## O<sub>4</sub>Ti<sub>2</sub>V (space group Fdd2)
r2SCAN+U results
free path beyond which half of the heat is carried at 300 K by the Boltzmann equation in r2SCAN+U: 40.4 nm
share of the heat-carrying phonons' scattering that is by four-phonon collisions at 300 K by the Boltzmann equation in r2SCAN+U: 2.8 %

## AsCu<sub>4</sub>IrPd<sub>2</sub>Pt (space group Amm2)
r2SCAN+rVV10 results
volume: 13.7 Å³/atom

## B<sub>6</sub>Cr<sub>2</sub>Ir (space group Cmcm)
r2SCAN results
reflectance at 58.4 nm by TDDFT: 41.4 %
reflectance at 30.4 nm by TDDFT: 1.19 %
depth of absorption at 58.4 nm by TDDFT: 5.6 nm
depth of absorption at 30.4 nm by TDDFT: 28.0 nm

## Ga<sub>3</sub>O<sub>8</sub>RhZn<sub>2</sub> (space group R-3m), carriers: electrons
a thermal average over PBEsol's bands (fitted to HSE06's) results
electrons' conductivity mass on HSE06's bands: 0.313 mₑ

## Dy<sub>5</sub>S<sub>7</sub> (space group C2/m)
r2SCAN+rVV10 results
density: 6.40 g/cm³
energy above competing phases: 2 meV/atom
states at Fermi level: 0.11 per eV per atom
measured: density 6.35 g/cm³

## InMg<sub>2</sub>N (space group P6<sub>3</sub>/mmc)
r2SCAN results
magnetic moment: 0.00 μB/atom

## NbNiOs (space group Pnma)
r2SCAN results
volume: 14.1 Å³/atom

## CdIn<sub>2</sub>P<sub>4</sub>Sn (space group I-42m), temperature: 300
r2SCAN+rVV10 results
lattice thermal conductivity in its best direction at 300 K by the Boltzmann equation in r2SCAN: 26.72 W/(m K)
mean lattice thermal conductivity with one isotope of each element at 300 K by the Boltzmann equation in r2SCAN: 27.84 W/(m K)
share of the heat-carrying phonons' scattering that is by four-phonon collisions at 300 K by the Boltzmann equation in r2SCAN: 19.5 %
free path beyond which half of the heat is carried at 300 K by the Boltzmann equation in r2SCAN: 477.8 nm
lattice thermal conductivity along a at 300 K by the Boltzmann equation in r2SCAN: 26.72 W/(m K)
lattice thermal conductivity along b at 300 K by the Boltzmann equation in r2SCAN: 26.72 W/(m K)

## Cl<sub>2</sub>NaTl (space group R-3m)
r2SCAN+rVV10 results
volume: 26.4 Å³/atom

## CuGe<sub>3</sub>La<sub>2</sub> (space group P-6m2)
linear response in r2SCAN results
electron-phonon coupling λ: 0.97

## Al<sub>10</sub>CoGa<sub>2</sub>Sc<sub>2</sub> (space group P4/mmm), spin-orbit: if heavy
r2SCAN results
resistivity at 300 K of a square wire 8 nm wide in r2SCAN, with any correction for spin-orbit coupling: 20.5 μΩ cm

## ordered Hg<sub>0.2</sub>Zn<sub>0.8</sub>Te (space group Cmc2<sub>1</sub>)
r2SCAN+rVV10 results
volume: 29.3 Å³/atom

## Ca7Ti6Nb2O24 (space group R32)
r2SCAN+rVV10 results
volume: 11.6 Å³/atom

## Cs2Ni2Mo3O12 (space group P213), temperature: 300
r2SCAN+U results
share of the heat-carrying phonons' scattering that is by four-phonon collisions at 300 K by the Boltzmann equation in r2SCAN+U: 24.0 %
free path beyond which half of the heat is carried at 300 K by the Boltzmann equation in r2SCAN+U: 22.2 nm

## ordered BaIn<sub>2</sub>As<sub>0.25</sub>P<sub>1.75</sub> (space group P3m1)
r2SCAN+rVV10 results
magnetic moment: 0.00 μB/atom

## Bi<sub>5</sub>Te<sub>7</sub>Y<sub>6</sub> (space group Pmm2)
r2SCAN+rVV10 results
density: 7.74 g/cm³
energy above competing phases: 27 meV/atom
cohesive energy: 4.37 eV/atom
states at Fermi level: 0.15 per eV per atom